Computed values

compound  space group  theory  result
Sr2NiPd4As3  P-4m2  DFT (r2SCAN)  quadrupole coupling size (Ni) 15.2 MHz; highest NQR line (Ni) 7.61 MHz
SmRu3B2  P6/mmm  DFT (r2SCAN)  quadrupole coupling size (B) 0.143 MHz; highest NQR line (B) 0.072 MHz
Ca2Pt4Ga3As  P-4m2  DFT (r2SCAN)  quadrupole coupling size (As) 38.0 MHz; highest NQR line (As) 19.0 MHz
LaScPt2Al  I-4m2  DFT (r2SCAN)  quadrupole coupling size (Sc) 14.3 MHz; highest NQR line (Sc) 3.06 MHz; field gradient Vzz (Al) 0.19 ×10²¹ V/m²; field gradient's asymmetry (Al) 0.00; quadrupole coupling size (Al) 0.659 MHz; highest NQR line (Al) 0.198 MHz
RbHg2InBr8  P-1  r²SCAN+rVV10  quadrupole coupling size (In) 176 MHz; highest NQR line (In) 29.3 MHz
SrLa2SnO  P4/mmm  r²SCAN+rVV10  quadrupole coupling size (La) 67.1 MHz; highest NQR line (La) 14.2 MHz; field gradient Vzz (O) 1.28 ×10²¹ V/m²; field gradient's asymmetry (O) 0.00; quadrupole coupling size (O) 0.795 MHz; highest NQR line (O) 0.239 MHz
thallium jarosite (TlFe3(SO4)2(OH)6)  -  r²SCAN+U  quadrupole coupling size (H) 0.269 MHz; highest NQR line (H) 0.206 MHz; field gradient Vzz (S) -2.16 ×10²¹ V/m²; field gradient's asymmetry (S) 0.01; quadrupole coupling size (S) 3.62 MHz; highest NQR line (S) 1.81 MHz
Pt2GaGe  Pmmn  DFT (r2SCAN)  quadrupole coupling size (Ge) 12.5 MHz; highest NQR line (Ge) 2.03 MHz